Computed values

With GGA-PBE, we obtain for KLiClI in R3m a crystal density of 2.867 g/cm³, a mean distance to the closest neighbouring atom of 2.983 Å, an a-axis lattice constant of 4.359 Å, a unit cell dimension c of 22.01 Å and a K–neighbour distance averaged over the 6 closest atoms of 3.311 Å.
With GGA-PBEsol, we obtain for Ta$_{4}$CN$_{2}$ in I$\bar{4}$m2, no. 119 a crystal density of 15.34 g/cm³, a mean distance to the closest neighbouring atom of 2.167 Å, an a-axis lattice constant of 4.376 Å, a unit cell dimension c of 8.637 Å and a Ta–neighbour distance averaged over the 4 closest atoms of 2.181 Å.
With GGA-PBEsol, we obtain for CoIrAl$_{2}$ in P4/mmm, no. 123 a crystal density of 10.16 g/cm³, a mean distance to the closest neighbouring atom of 2.530 Å, an a-axis lattice constant of 4.125 Å, a unit cell dimension c of 2.932 Å and an Ir–neighbour distance averaged over the 8 closest atoms of 2.530 Å.
Calculations on CuLiO$_6$Ta$_2$ in #148 (superlattice, 2/2 stacking) with GGA-PBEsol yield a crystal density of 8.165 g/cm³, a mean distance to the closest neighbouring atom of 1.980 Å, an a-axis lattice constant of 5.169 Å, a unit cell dimension c of 27.86 Å, a Li–neighbour distance averaged over the 3 closest atoms of 2.005 Å and a Cu–neighbour distance averaged over the 3 closest atoms of 1.967 Å.
Calculations on Cu$_{3}$RhN in Pm$\bar{3}$m, no. 221 with GGA-PBE yield a crystal density of 8.831 g/cm³, a mean distance to the closest neighbouring atom of 2.094 Å, an a-axis lattice constant of 3.867 Å and a Rh–neighbour distance averaged over the 12 closest atoms of 2.734 Å.
Calculations on LaScLu$_{2}$O$_{6}$ in P3m1, no. 156 (2 + 2 superlattice) with GGA-PBE yield a crystal density of 7.866 g/cm³, a mean distance to the closest neighbouring atom of 2.252 Å, an a-axis lattice constant of 3.635 Å, a unit cell dimension c of 23.24 Å, a La–neighbour distance averaged over the 7 closest atoms of 2.469 Å and a Sc–neighbour distance averaged over the 7 closest atoms of 2.293 Å.
Calculations on Hg$_{2}$PbGeO$_{6}$ in R$\bar{3}$, no. 148 (1 + 1 superlattice) with GGA-PBEsol yield a crystal density of 10.45 g/cm³, a mean distance to the closest neighbouring atom of 2.008 Å, an a-axis lattice constant of 5.573 Å, a unit cell dimension c of 13.77 Å, a Pb–neighbour distance averaged over the 6 closest atoms of 2.199 Å and a Ge–neighbour distance averaged over the 6 closest atoms of 1.924 Å.
Calculations on TaNbTiCN$_{2}$ in P1, no. 1 (2 + 2 superlattice) with r²SCAN yield a crystal density of 8.834 g/cm³, a mean distance to the closest neighbouring atom of 2.087 Å, an a-axis lattice constant of 5.103 Å, a cell parameter along the b axis of 5.254 Å, a unit cell dimension c of 5.800 Å and a Ta–neighbour distance averaged over the 3 closest atoms of 2.100 Å.